DFT results

compound  system  theory  remark  isotropic ²⁹Si hyperfine coupling a [MHz]  axial ²⁹Si hyperfine coupling b (A∥ = a + 2b) [MHz]
diamond cubic silicon  O(i)–F(i) center, charge 0, spin 1/2, about Cs symmetry, nucleus: Si with 4 Si at 2.35 to 2.37 Å, 3.16 Å from the atom with the most spin, mean of 2 alike  HSE06 hybrid DFT  this charge is never the stable one; the isotropic part lacks core polarization  -39.0  1.52